When CsLiCdSe2 [Cm] is calculated with DFT (PBEsol) (remark: doubtful: it relaxed to a cell whose proportions differ from the given one's by over 8%), the me* is 0.21 m0.